Sr2HgP2 [Cmc21], Na substituting for Sr (5-fold site), 25% Na by HSE06 → calculated largest gap near EF 1.026 eV, calculated energy of the lowest unoccupied state relative to the highest occupied state 0.000 eV
TiTa2Nb6 [C2/m], neutral Ta vacancy, 36-atom cell, from the pure elements by PBEsol → formation enthalpy 2.90 eV
Cs2MgBr4 [I4/mmm], (100) surface, 8.0 Å film by SCAN+rVV10 → IP 5.54 eV
InGa₇N₇As [Pm, #6], v(N)[0] (site 5 of 7), periodic cell with 32 atoms by HISS → mean density of states in a window of roughly ±0.4 eV centred on EF 0.093 states/eV per atom
K₂LaRuO₆ [Fm3̄m, #225], v(K)[0], vs. pure elements, 30 atoms/cell by r2SCAN → formation enthalpy 4.12 eV
CrRuIrGa [F-43m], (110) surface, 10.5 Å film by PBEsol (remark: not the ground state) → work function φ 4.87 eV
β-GaS [P63/mmc], Re substituting for Ga, 1 in 16 by N12 (remark: doubtful) → net spin magnetisation per cell 0.000 Bohr magnetons, highest spin magnetic moment among all atomic sites 0.000 Bohr magnetons
Ru3Co3Ni2 [Pmm2] by PBEsol → net magnetization 0.64 Bohr magnetons per atom
In₃Al₂P₄As(100) surface [C2, #5], slab thickness = 18.2 Å by r²SCAN+D3(BJ) → IP 4.74 eV
Zn₂Ge₂P₃Sb [C2, #5] by r2SCAN → hole conductivity effective mass (directional harmonic mean) 0.183 m₀, VRH shear modulus G 47.48 GPa, modulus of elasticity (Hill average) 117.3 GPa, polycrystalline Poisson's ratio ν (Hill average) 0.235, isotropic aggregate VP 5.418 km s⁻¹, vt (polycrystal) 3.188 km s⁻¹
Li₃SbNi₂O₆(010) surface [C2/m, #12], slab thickness = 4.5 Å by r²SCAN+SOC → IP 5.24 eV
C15 LaRh₂, Ag(Rh), 1/16 substitution by optPBE-vdW (remark: doubtful: the average over energy may be far from the value at the Fermi level itself, and can even change the other way) → mean density of states in a window of roughly ±0.4 eV centred on EF 0.623 states/eV per atom
Sn₃Se₄(110) surface [C2/m, #12], slab thickness = 7.6 Å by optB86b-vdW → electron affinity (EA) 4.68 eV
InSbTe₂S [Cm, #8] by SCAN+rVV10 (remark: doubtful: the gap is so narrow that the bands may be crossed or inverted) → calculated bandgap 0.14 eV
AgCuAl₃ [I4mm, #107], v(Ag)[0], vs. pure elements, 45 atoms/cell by SG4 (remark: doubtful: it includes the strain energy of another functional's geometry) → formation enthalpy 0.67 eV
Ba₃SrPt₃(112̄0) surface [R3̄, #148], slab thickness = 9.3 Å by HSE06 → work function φ 2.37 eV
Sr₅Cu₂O₈ [I4/mmm, #139], Pb(Sr) (site 2 of 2), 1/15 substitution by r²SCAN+rVV10+SOC → substitutional energy 4.51 eV
V₂AlN(112̄0) surface [R3̄m, #166], slab thickness = 8.6 Å by PET-OMat-S (machine-learned potential) → surface formation energy 2.15 J/m^2
In₃Sn(100) surface [I4/mmm, #139], slab thickness = 9.4 Å by HSE06 → work function φ 3.98 eV
laurionite-type BaHOCl(010) surface, slab thickness = 9.5 Å by r2SCAN → IP 5.94 eV
In₅GaAl₂N₂P₆ [Cm, #8] by r2SCAN → formation energy from the elements -0.33 eV/atom
TiWMoAl [F-43m], (110) surface, 8.8 Å film by r²SCAN+SOC → calculated bandgap 0.00 eV
Sr6As3P [Cm] by PBEsol → mean atomic volume 31.2 A^3/atom
SrPd₂Ga₃ [P6/mmm, #191] by GAM → mean density of states in a window of roughly ±0.4 eV centred on EF 0.489 states/eV per atom
Ir2O2F3, (001) film, about 11 Å thick (on the ordered crystal's own axes), with Br for the outermost F by GAM (remark: doubtful: the cells may be in different spin or electronic states, so their differences needn't come from the stated change) → mean density of states in a window of roughly ±0.2 eV centred on EF 0.475 states/eV per atom
NiV₂Se₄(010) surface [C2/m, #12], slab thickness = 5.0 Å by r2SCAN → work function φ 5.17 eV
YVOSe2 [C2/m], Ba substituting for Y, 1 in 6 by PBEsol+DMFT → long-time d-shell moment in the paramagnet (maximum over sites) 2.101 Bohr magnetons, maximum instantaneous local moment of a d shell 2.471 Bohr magnetons
InGaAl₃Sb₅(010) surface [Cm, #8], slab thickness = 8.8 Å by HSE06 → surface formation energy 0.55 J/m^2
galena (lead sulfide) [Fm3̄m, #225], (110)-oriented surface, slab thickness = 8.3 Å by LDA → electron affinity (EA) 3.62 eV [lab value: PbS (Fm-3m): electron affinity 4.6 eV (300 K)]
Au2Cu2Sn [P4/mbm] by HSE06 (remark: doubtful: it includes the strain energy of another functional's geometry) → formation energy from the elements -0.04 eV/atom
Ta₃Mo₂ [R3̄m, #166], Ti(Ta) (next to 7 Mo and 7 Ta), 1/21 substitution by HSE06 → mean density of states in a window of roughly ±0.4 eV centred on EF 0.653 states/eV per atom
Sc₃Rh₂PdGa₃(101̄0) surface [P6̄2m, #189], slab thickness = 6.2 Å by vdW-DF2 (remark: doubtful) → mean density of states in a window of roughly ±0.2 eV centred on EF 0.737 states/eV per atom